{"formula": "(0001) surface of β-Si3N4 covered with NH2 (6.0 nm⁻²) and NH (6.0 nm⁻²)", "case": "reaction N-H* + N-Ti(OiPr)3* → (N)2Ti(OiPr)2* + iPrOH (later ligand exchange; following N-H* + Ti(OiPr)4 → N-Ti(OiPr)3* + iPrOH; the grafted Ti is bonded to one NH of the surface), A_cell = 1.50 nm²", "xc": "r²SCAN+rVV10", "remark": "not checked against measurements", "ΔE_rxn,sep at the best site found [eV]": 1.22}
{"formula": "reaction AlH(CH3)2F* + RuF4* → Al(CH3)2F* + RuHF4* on the Al/Ru-terminated RuAl(110) surface", "xc": "optB88-vdW//rev-vdW-DF2", "remark": "this method puts whole depositions too far uphill", "surface reaction energy ΔE, each adsorbate in its own cell [eV]": 0.21}